Compound; Case; Theory; Remark; Shortest nitrogen–hafnium distance, from the molecule to the surface [Å]; Shortest hafnium–oxygen distance, from the molecule to the surface [Å]; Δd_max(Hf–N)/d_0 upon adsorption [%]; net molecular charge in the adsorbed state (Bader partitioning) [e]
bare amorphous HfO2; tetrakis(ethylmethylamido)hafnium adsorbed, 1.19 nm² cell; r2SCAN+rVV10; "crowded by its periodic images; one patch of a glass that a learned potential made; the adsorbed molecule has a nearly broken bond"; 2.17; 2.19; 22; 0.12